{"compound": "RuO2 adsorbed on Ru(0001) with a precoverage of 3.9 CO nm⁻²", "system": "1.02 nm² cell", "method": "optB88-vdW//rev-vdW-DF2", "remark": "the same calculation in rev-vdW-DF2 missed its lab check on clean surfaces", "chemisorption or physisorption energy (negative if bound) [eV]": -4.76, "change in adsorbate binding energy from the clean surface (positive = weakened, negative = strengthened) [eV]": 0.20}
{"compound": "EtI adsorbed on amorphous SiO2 with 4.1 Si-CH3 per nm²", "system": "coverage 0.69 per nm², intact", "method": "RPBE-D3//r2SCAN+rVV10", "remark": "not checked against measurements; one small patch, and a learned potential made the glass", "E_slab+ads − E_slab − E_ads,free [eV]": -0.53}
{"compound": "Al(CH3)2F adsorbed on the Rh(111) surface", "method": "RPBE//rev-vdW-DF2", "remark": "the same calculation in rev-vdW-DF2 missed its lab check; some starts fell apart, so it may be short-lived", "chemisorption or physisorption energy (negative if bound) [eV]": -0.71, "formation energy ΔE_f with respect to solid aluminum and gaseous CH4, HF and H2 [eV]": -0.67}
{"compound": "AlMe2Cl adsorbed on bare Ge(111), with adatoms and rest atoms (2×2)", "system": "coverage 0.60 per nm², intact", "method": "ωB97M-V//r2SCAN+rVV10", "remark": "the same calculation in r2SCAN+rVV10 missed its lab check; counts from the monomer, though the vapour can be largely dimers", "E_slab+ads − E_slab − E_ads,free [eV]": -1.17}
{"compound": "WO2Cl adsorbed on the W(110) surface", "method": "RPBE//rev-vdW-DF2", "remark": "the same calculation in rev-vdW-DF2 missed its lab check", "chemisorption or physisorption energy (negative if bound) [eV]": -3.93, "formation energy ΔE_f with respect to solid tungsten and gaseous HCl, H2O and H2 [eV]": -2.61}
{"compound": "SiMe3(NHSiMe3) adsorbed on bare anatase TiO2(101)", "system": "coverage 0.52 per nm², intact", "method": "ωB97M-V//r2SCAN+rVV10", "remark": "not checked against measurements", "E_slab+ads − E_slab − E_ads,free [eV]": -1.19}
{"compound": "Ta(NMe2)5 adsorbed on amorphous HfO2 with 6.7 OH per nm²", "system": "coverage 0.84 per nm², intact", "method": "r2SCAN+rVV10", "remark": "not checked against measurements; one small patch, and a learned potential made the glass; a bond of the surface opens", "E_slab+ads − E_slab − E_ads,free [eV]": -1.74}
{"compound": "CH3CH2C(O)CHCHCCH adsorbed on Mo(110)", "method": "rev-vdW-DF2", "remark": "this method missed its lab check", "chemisorption or physisorption energy (negative if bound) [eV]": -6.22, "formation energy w.r.t. CH4(g) + H2O(g) + H2(g) [eV]": 3.88}
{"compound": "RuCp2 adsorbed on bare Si(100), with buckled dimers (p(2×2))", "system": "coverage 0.85 per nm², intact", "method": "rev-vdW-DF2//r2SCAN+rVV10", "remark": "the same calculation in r2SCAN+rVV10 missed its lab check; partly dissociated, with a bond stretched by over 18%", "E_slab+ads − E_slab − E_ads,free [eV]": -2.03}
{"compound": "PF3 adsorbed on hydroxylated α-Al2O3(0001), with 15.3 bridging OH per nm²", "system": "coverage 0.73 per nm², intact", "method": "ωB97M-V//r2SCAN+rVV10", "remark": "not checked against measurements", "E_slab+ads − E_slab − E_ads,free [eV]": -0.48}
{"compound": "atomic H adsorbed on bare θ-TaN(0001), ending in Ta", "system": "coverage 1.12 per nm²", "method": "rev-vdW-DF2", "remark": "the same calculation in r2SCAN+rVV10 missed its lab check; the surface is metastable, as it has a lower form", "E_slab+ads − E_slab − E_ads,free [eV]": -3.73, "energy of adsorption from half an isolated H2 molecule [eV]": -1.30}
{"compound": "SiBr2I2 adsorbed on Si-terminated tetragonal WSi2(112)", "method": "r2SCAN+rVV10//rev-vdW-DF2", "remark": "the same calculation in rev-vdW-DF2 missed its lab check; an adsorbate has partly split; a pose with a barely broken bond is lower; some starts fell apart, so it may be short-lived", "chemisorption or physisorption energy (negative if bound) [eV]": -1.11, "formation energy with HBr(g), SiH4(g), HI(g) and H2(g) as reference species [eV]": -4.04}
{"compound": "pyrrole adsorbed on a free monolayer of MoS2", "system": "coverage 0.72 per nm², intact", "method": "ωB97M-V//r2SCAN+rVV10", "remark": "not checked against measurements", "E_slab+ads − E_slab − E_ads,free [eV]": -0.55}
{"compound": "SiH2Cl2 on an isolated h-BN monolayer (no support)", "system": "coverage 0.74 per nm², intact", "method": "rev-vdW-DF2//r2SCAN+rVV10", "remark": "not checked against measurements", "E_slab+ads − E_slab − E_ads,free [eV]": -0.30}
{"compound": "SiCl2/NiSi2(111) (Si-terminated)", "method": "rev-vdW-DF2", "remark": "this method missed its lab check", "chemisorption or physisorption energy (negative if bound) [eV]": -1.76, "formation energy w.r.t. HCl(g) + SiH4(g) + H2(g) [eV]": -1.95}
{"compound": "ZrCp(NMe2)3 adsorbed on bare NiSi(010), in the setting Pnma, whose b is the shortest axis", "system": "coverage 0.44 per nm², intact", "method": "r2SCAN+rVV10", "remark": "not checked against measurements; the thin slab distorts; the surface is metastable, as it has a lower form", "E_slab+ads − E_slab − E_ads,free [eV]": -2.64}
{"compound": "cyclic CH(SiCl3)CHCHCHCH adsorbed on Si-terminated Mo3Si(110)", "method": "optB88-vdW//rev-vdW-DF2", "remark": "the same calculation in rev-vdW-DF2 missed its lab check", "chemisorption or physisorption energy (negative if bound) [eV]": -0.89, "formation energy with HCl(g), SiH4(g), CH4(g) and H2(g) as reference species [eV]": 2.43}
{"compound": "CoCp(CO)2 adsorbed on β-Si3N4(0001) with 6.0 F and 6.0 NH per nm²", "system": "coverage 0.67 per nm², intact", "method": "rev-vdW-DF2//r2SCAN+rVV10", "remark": "not checked against measurements", "E_slab+ads − E_slab − E_ads,free [eV]": -0.52}